Simulation summary

Crystal; Symmetry; System; Theory; Computed electronic band gap [eV]
Pt3Ni4Ge4; P3m1; +0.8% uniaxial strain along [0001]; SOGGA; 0.00
trigonal HfZnN₂; P3m1; -; vdW-DF-C09; 2.25